{"formula": "SiMe3(NMe2) adsorbed on fluorinated monoclinic HfO2(001), with 7.6 bridging F per nm²", "case": "coverage 0.95 per nm², intact", "xc": "r2SCAN+rVV10", "remark": "one of several forms of this termination; the surface is metastable, as it has a lower form", "E_def(surface) [eV]": 0.42, "adsorbate strain energy (distortion/interaction analysis) [eV]": 0.36, "adsorbate-slab interaction energy, excluding deformation energies [eV]": -2.09, "change in nonlocal dispersion energy on adsorption [eV]": -0.57}
{"formula": "imidazole adsorbed on amorphous SiO2 with 2.1 OSiMe3 and 2.1 OH per nm²", "case": "coverage 0.69 per nm², intact", "xc": "r2SCAN+rVV10", "remark": "distant slab atoms move, so it may depend on the cell's size; one small patch, and a learned potential made the glass; the surface is metastable, as it has a lower form", "E_def(surface) [eV]": 0.32, "adsorbate strain energy (distortion/interaction analysis) [eV]": 0.02, "adsorbate-slab interaction energy, excluding deformation energies [eV]": -1.20, "change in nonlocal dispersion energy on adsorption [eV]": -0.31}
{"formula": "Ta(NtBu)(NEt2)3 adsorbed on Si(100)-(2×1), with one OH and one H on each dimer, and every OH on the same side of the row", "case": "coverage 0.42 per nm², intact", "xc": "r2SCAN+rVV10", "remark": "at best metastable, as a reacted form is lower in r2SCAN+rVV10", "E_def(surface) [eV]": 0.26, "adsorbate strain energy (distortion/interaction analysis) [eV]": 0.13, "adsorbate-slab interaction energy, excluding deformation energies [eV]": -1.46, "change in nonlocal dispersion energy on adsorption [eV]": -0.80}
{"formula": "TiCl4 adsorbed on fluorinated anatase TiO2(001), with 4.7 terminal F per nm²", "case": "coverage 0.78 per nm², intact", "xc": "r2SCAN+rVV10", "remark": "the real surface's reconstruction is left out", "E_def(surface) [eV]": 1.59, "adsorbate strain energy (distortion/interaction analysis) [eV]": 1.60, "adsorbate-slab interaction energy, excluding deformation energies [eV]": -4.56, "change in nonlocal dispersion energy on adsorption [eV]": -0.55, "adsorption-induced change in zero-point energy [eV]": 0.03, "highest normal-mode wavenumber of the adsorbate in the harmonic approximation [cm⁻¹]": 630}
{"formula": "ZrCp(NMe2)3 adsorbed on β-Si3N4(0001) with 6.0 NH2 and 6.0 NH per nm²", "case": "coverage 0.67 per nm², intact", "xc": "r2SCAN+rVV10", "E_def(surface) [eV]": 0.02, "adsorbate strain energy (distortion/interaction analysis) [eV]": 0.09, "adsorbate-slab interaction energy, excluding deformation energies [eV]": -1.04, "change in nonlocal dispersion energy on adsorption [eV]": -0.60}
{"formula": "HBr adsorbed on the clean TiN(100) surface", "case": "coverage 0.86 per nm², intact", "xc": "r2SCAN+rVV10", "remark": "the program warned about an electronic state; at best metastable, as a reacted form is lower in r2SCAN+rVV10", "E_def(surface) [eV]": 0.00, "adsorbate strain energy (distortion/interaction analysis) [eV]": 0.00, "adsorbate-slab interaction energy, excluding deformation energies [eV]": -0.30, "change in nonlocal dispersion energy on adsorption [eV]": -0.15, "adsorption-induced change in zero-point energy [eV]": 0.03, "highest normal-mode wavenumber of the adsorbate in the harmonic approximation [cm⁻¹]": 2506}
{"formula": "Ti(OiPr)4 adsorbed on Ru(0001), with a quarter layer of O in hcp hollows (2×2)", "case": "coverage 0.57 per nm², intact", "xc": "r2SCAN+rVV10", "E_def(surface) [eV]": 0.61, "adsorbate strain energy (distortion/interaction analysis) [eV]": 2.65, "adsorbate-slab interaction energy, excluding deformation energies [eV]": -5.95, "change in nonlocal dispersion energy on adsorption [eV]": -1.54}
{"formula": "SiMe3(OH) adsorbed on fluorinated α-Al2O3(0001), with 15.3 bridging F per nm²", "case": "coverage 0.73 per nm², intact", "xc": "r2SCAN+rVV10", "E_def(surface) [eV]": 0.02, "adsorbate strain energy (distortion/interaction analysis) [eV]": 0.00, "adsorbate-slab interaction energy, excluding deformation energies [eV]": -0.39, "change in nonlocal dispersion energy on adsorption [eV]": -0.25}
{"formula": "Hf(MeCp)2Me(OMe) adsorbed on hydroxylated monoclinic ZrO2(-111), with 4.5 bridging OH per nm²", "case": "coverage 0.75 per nm², intact", "xc": "r2SCAN+rVV10", "E_def(surface) [eV]": 0.57, "adsorbate strain energy (distortion/interaction analysis) [eV]": 1.75, "adsorbate-slab interaction energy, excluding deformation energies [eV]": -3.93, "change in nonlocal dispersion energy on adsorption [eV]": -0.98}
{"formula": "ethylene glycol adsorbed on bare Cu(111)", "case": "coverage 1.14 per nm², intact", "xc": "r2SCAN+rVV10", "E_def(surface) [eV]": 0.05, "adsorbate strain energy (distortion/interaction analysis) [eV]": 0.07, "adsorbate-slab interaction energy, excluding deformation energies [eV]": -0.92, "change in nonlocal dispersion energy on adsorption [eV]": -0.33}
{"formula": "atomic N adsorbed on Ir(111), with a quarter layer of O in fcc hollows (2×2)", "case": "coverage 0.98 per nm²", "xc": "r2SCAN+rVV10", "E_def(surface) [eV]": 0.28, "adsorbate-slab interaction energy, excluding deformation energies [eV]": -4.96, "change in nonlocal dispersion energy on adsorption [eV]": -0.13, "adsorption-induced change in zero-point energy [eV]": 0.09, "highest normal-mode wavenumber of the adsorbate in the harmonic approximation [cm⁻¹]": 614}